Simulation summary

At the r2SCAN+rVV10 level, a neutral Ga atom on Si's site in H-covered Si(001)-2×1 (2.36 nm² cell) (remark: this method missed its lab check; a state is metallic, and so sensitive to the k-mesh) shows a segregation energy from the ninth atomic layer to the top atomic layer (negative if favourable) of 0.18 eV, an energy to move the atom from the ninth to the second atomic layer, negative if favourable of 0.09 eV, a third-layer between-row segregation energy relative to the ninth layer, negative if favourable of -0.12 eV, an E(layer 3, under a dimer row) − E(layer 9), negative if favorable of 0.21 eV, an energy to move the atom from the ninth to the fourth atomic layer in the trough between dimer rows, negative if favourable of -0.06 eV and an E_seg from layer 9 to layer 4 under a dimer row, negative if favourable of 0.15 eV.

According to r2SCAN+rVV10, a neutral Bi atom on Si's site in H-covered Si(001)-2×1, strained by +1.5% in its plane (2.44 nm² cell) (remark: this method missed its lab check) has an E_seg(9→1), top layer, negative = favourable of 0.26 eV, an E_seg, 9th → 2nd layer (negative if favorable) of -0.29 eV, an energy of the atom in the third layer between the dimer rows relative to the ninth layer of -0.24 eV, a layer-9-to-layer-3 segregation energy, beneath-dimer-row position, negative values favour segregation of 0.10 eV, an E_seg, 9th → 4th layer, between dimer rows (negative if favorable) of -0.18 eV and a segregation energy from layer 9 to layer 4 (beneath a dimer row), negative if favorable of 0.22 eV.

At the r2SCAN+rVV10 level, a neutral Al atom on Si's site in H-covered 3C-SiC(001)-2×1 (1.52 nm² cell) (remark: this method missed its lab check; a carrier lies partly on the slab's underside) shows an E_seg(9→1), top layer, negative = favourable of -0.16 eV, an energy of the atom in the third layer between the dimer rows relative to the ninth layer of 0.14 eV, a layer-9-to-layer-3 segregation energy, beneath-dimer-row position, negative values favour segregation of -0.04 eV and a segregation energy from the 9th atomic layer to the surface layer, with the displaced H of that site given off as ½ H2, negative if favorable of -0.19 eV.

According to rev-vdW-DF2//r2SCAN+rVV10, a neutral Te atom on Si's site in Br-passivated Si(001)-(2×1) (2.36 nm² simulation cell) (remark: r2SCAN+rVV10 missed its lab check) has an E_seg(9→1), top layer, negative = favourable of -1.10 eV, an E_seg, 9th → 2nd layer (negative if favorable) of -0.40 eV, an energy of the atom in the third layer between the dimer rows relative to the ninth layer of -0.04 eV, an E_seg, 9th → 4th layer, between dimer rows (negative if favorable) of -0.14 eV, a segregation energy from layer 9 to layer 4 (beneath a dimer row), negative if favorable of 0.01 eV and a segregation energy from layer 9 to layer 6, negative if favorable of 0.02 eV.

At the rev-vdW-DF2//r2SCAN+rVV10 level, a neutral Pb atom on Ge's site in clean strained-Ge (001) surface (2×1, −3.0% in-plane strain) (1.20 nm² simulation cell) (remark: r2SCAN+rVV10 missed its lab check) shows an E_seg(9→1), top layer, negative = favourable of -1.34 eV, an energy of the atom in the third layer between the dimer rows relative to the ninth layer of -0.34 eV, an E_seg, 9th → 4th layer, between dimer rows (negative if favorable) of -0.16 eV and a segregation energy from layer 9 to layer 6, negative if favorable of -0.09 eV.